Calculated properties

S3SeSn2, ultrathin sheet by DFT-LDA -> theoretical energy band gap 0.96 eV
BiCuSn2 (P21/m), in the AgSn2Bi lattice by GGA-PBEsol -> average DOS within approximately ±0.2 eV of the Fermi level 0.553 states/eV per atom
GeMg2 (Pnma), (001) in-plane biaxial strain of +0.8% by r²SCAN -> V/N 20.1 Å3/atom
AgCo2Ti2 (P4/mbm) by r²SCAN -> V/N 13.8 Å3/atom
Ca2NSbZn (P21/m), (100) in-plane biaxial strain of -0.5% by optB88-vdW -> total energy per atom referenced to zero strain 0.431 meV/atom, mean biaxial stress (tension positive) -0.537 GPa
C11H6ClO3P (P-1), at a pressure of 3 GPa by r2SCAN+D3(BJ) -> a 6.486 Å, b-axis length 8.034 Å, unit-cell parameter c 9.546 Å, D_calc 1.990 g/cc, mean NN distance 1.245 Å, shortest O–neighbor distance in the first coordination shell 1.201 Å
CoFe14Ni (I4/mmm) by SCAN+rVV10 -> average DOS within approximately ±0.4 eV of the Fermi level 0.568 states/eV per atom, DOS spin polarization near EF -30.48 %, highest spin moment of any atom 2.669 μ_B
GeLaN2O2Sc (P3m1) by MS-PBEl -> V/N 16.1 Å3/atom
ZrSn3Se8, sheet by r²SCAN -> theoretical energy band gap 0.23 eV
Al2Co3Mn2Ni (P-4m2) by GGA-PBEsol -> D_calc 7.334 g/cc, mean NN distance 2.441 Å, a 3.998 Å, unit-cell parameter c 5.656 Å, average Al-site bond length (12 nearest neighbors) 2.572 Å
NaP3O4Br2 (Amm2) by GGA-PBEsol (remark: without LO-TO splitting) -> maximum zone-center phonon frequency (no LO-TO splitting) 658 cm-1
HfNV2 (P4/nmm) by r²SCAN (remark: doubtful: the cell is unstable against strain in DFT) -> C11 372.9 GPa, C12 180.4 GPa, C13 136.4 GPa, C33 381.4 GPa, C44 -19.20 GPa